Task: estimate the r2SCAN result for an isolated As solute atom in Fe₃NiSi₄ [R3].
Answer: heat of solution of As 0.90 eV, heat of solution of As at saturation 1.05 eV, change of volume by one atom of As 3.3 Å³ and excess of the heat at saturation over that from the element 0.15 eV

Task: estimate the r2SCAN result for an isolated As solute atom in CoGe₂ [Fm-3m].
Answer: heat of solution of As -0.15 eV, heat of solution of As at saturation 0.16 eV, change of volume by one atom of As 0.7 Å³ and excess of the heat at saturation over that from the element 0.31 eV

Q: What does r2SCAN give for a dilute As solute in CoNiSi4 [P4/mmm]?
A: The heat of solution of As is 0.75 eV, the heat of solution of As at saturation is 0.92 eV, the change of volume by one atom of As is 3.8 Å³ and the excess of the heat at saturation over that from the element is 0.17 eV.

Q: What does r2SCAN give for an isolated As solute atom in GeTe [R-3m]?
A: The heat of solution of As is 0.07 eV, the heat of solution of As at saturation is 0.19 eV, the change of volume by one atom of As is -18.7 Å³ and the excess of the heat at saturation over that from the element is 0.12 eV.

Task: estimate the r2SCAN result for an isolated As solute atom in V₃Mn₅Si₁₆ [I4/mmm].
Answer: heat of solution of As 0.87 eV, heat of solution of As at saturation 1.12 eV, change of volume by one atom of As 3.8 Å³ and excess of the heat at saturation over that from the element 0.25 eV

Task: estimate the r2SCAN result for an isolated As solute atom in CsCl-type FeSi.
Answer: heat of solution of As 2.12 eV, heat of solution of As at saturation 2.25 eV, change of volume by one atom of As 5.7 Å³ and excess of the heat at saturation over that from the element 0.12 eV

Q: What does r2SCAN give for an isolated As solute atom in CrSi₂ [I4/mmm]?
A: The heat of solution of As is 0.94 eV, the heat of solution of As at saturation is 1.35 eV, the change of volume by one atom of As is 3.4 Å³ and the excess of the heat at saturation over that from the element is 0.41 eV.

Task: estimate the r2SCAN result for a dilute As solute in WCo3Ge4 [R3].
Answer: heat of solution of As 0.03 eV, heat of solution of As at saturation 0.35 eV, change of volume by one atom of As 0.9 Å³ and excess of the heat at saturation over that from the element 0.31 eV